HSE06 run on Ni4YMg [F-43m] (remark: doubtful: it includes the strain energy of another functional's geometry) finished: energy of formation = -0.34 eV/atom
TM run on BiIn3Au2Ag10 [Pmmm] (remark: doubtful: it includes the strain energy of another functional's geometry) finished: energy of formation = -0.05 eV/atom
vdW-DF-cx run on ordered AgTe0.5S0.5 [Cmc2_1] (remark: doubtful: it includes the strain energy of another functional's geometry) finished: energy of formation = 0.01 eV/atom
PBEsol run on YPd5Al2 [I4/mmm] finished: energy of formation = -0.95 eV/atom
TPSS run on Mo3S5Se [R3] (remark: doubtful: it includes the strain energy of another functional's geometry) finished: energy of formation = -0.63 eV/atom
vdW-DF-C09 run on Cd2Na2AsP [P-4m2] (remark: doubtful: it includes the strain energy of another functional's geometry) finished: energy of formation = -0.32 eV/atom
rev-vdW-DF2 run on SOCl2 [P2_1/m] finished: energy of formation = -0.73 eV/atom
r2SCAN+rVV10 run on Al3Au4La [P4/mmm] (remark: doubtful: it includes the strain energy of another functional's geometry) finished: energy of formation = -0.58 eV/atom
LDA run on RuLaSrBaO6 [F-43m] (remark: not the ground state) finished: energy of formation = -2.65 eV/atom
r2SCAN run on Ir4MnV3 [Cmmm] (remark: doubtful) finished: energy of formation = -0.56 eV/atom
PET-OMAD-S (machine-learned potential) run on Au4Ge [P4/nbm] finished: energy of formation = 0.08 eV/atom
WC run on AlLaSi2 [P-3m1] (remark: doubtful: it includes the strain energy of another functional's geometry) finished: energy of formation = -0.54 eV/atom
PBEsol run on SnPb4STe4 [R-3m] finished: energy of formation = -0.38 eV/atom
PBEsol run on Al6Ir5 [Immm] finished: energy of formation = -0.87 eV/atom
TPSS run on Ga4AlSb5 [Cm] (remark: doubtful: it includes the strain energy of another functional's geometry) finished: energy of formation = -0.12 eV/atom
r2SCAN run on In2AsAl2P5 [I-4m2] finished: energy of formation = -0.30 eV/atom
LDA run on K3Cl2Br [P-3m1] finished: energy of formation = -2.09 eV/atom
PET-OMat-S (machine-learned potential) run on MnYC [P4_2/mmc] (remark: not the ground state) finished: energy of formation = -0.21 eV/atom
HSE06 run on InTiSc2 [P4/mmm] finished: energy of formation = -0.21 eV/atom
MACE-MPA-0 (machine-learned potential) run on CsAuHgO2 [Cmme] finished: energy of formation = -0.67 eV/atom
PET-OMAD-S+D3(BJ) (machine-learned potential) run on Al5P2AsSb2 [I-4m2] finished: energy of formation = -0.25 eV/atom
PBEsol run on Ag2Se3 [Immm] finished: energy of formation = 0.09 eV/atom
MS2 run on TiPbO3 [Amm2] finished: energy of formation = -2.46 eV/atom; vs expt.: TiPbO3 (P4mm): formation enthalpy -1195 kJ/mol (298 K)
r2SCAN run on VSn2In3Ca3O14 [P321] finished: energy of formation = -2.22 eV/atom